{"compound": "CaPdPtGe2", "space_group": "Cmme", "system": "As substituting for Ge (5-fold site), 1 in 12", "method": "r²SCAN+SOC", "remark": "doubtful: it includes the strain energy of another functional's geometry", "substitution energy [eV]": -0.3}
{"compound": "B2 VRu(110) slab", "system": "8.4 Å film", "method": "rVV10", "density of states within about 0.2 eV of the Fermi level [states/eV per atom]": 1.130}
{"compound": "Rb3NiO2", "system": "(100) film, about 9 Å thick", "method": "optB88-vdW", "magnetic moment [μB per atom]": 0.2}
{"compound": "Nb7Mo", "space_group": "P4/mmm, No. 123", "method": "vdW-DF-cx", "density of states within about 0.4 eV of the Fermi level [states/eV per atom]": 1.263}
{"compound": "YInI6", "system": "sheet", "method": "r²SCAN+D3(BJ)", "ionization energy [eV]": 6.9}
{"compound": "Zn3SSe2", "space_group": "Cc", "system": "(010) surface, 11.8 Å film", "method": "r2SCAN", "electron affinity [eV]": 3.6}
{"compound": "WCr(110) slab", "space_group": "Pm-3m, No. 221", "system": "4.2 Å film", "method": "PBEsol", "calculated band gap [eV]": 0.0}
{"compound": "Co3PtNi2", "space_group": "P3m1, No. 156", "method": "r2SCAN", "lattice constant a [Å]": 2.567, "lattice constant c [Å]": 12.31, "density [g/cm³]": 11.57, "mean distance to the nearest neighbour [Å]": 2.470, "shortest distance between two atoms [Å]": 2.429}
{"compound": "RuNi3Si4", "space_group": "R3, No. 146", "system": "Sb substituting for Si (next to 6 Ni, 1 Ru and 6 Si), 1 in 16", "method": "r²SCAN+SOC", "remark": "doubtful: it includes the strain energy of another functional's geometry", "substitution energy [eV]": 2.4}
{"compound": "NbCu2Zn3", "space_group": "P4/mmm, No. 123", "method": "HSE06", "remark": "doubtful: it includes the strain energy of another functional's geometry", "formation energy [eV per atom]": -0.1}
{"compound": "HfAlC2", "space_group": "P4/mmm", "method": "r2SCAN", "calculated band gap [eV]": 0.0}
{"compound": "K3LaF6", "space_group": "C2/m, No. 12", "method": "HISS+SOC", "calculated band gap [eV]": 8.9}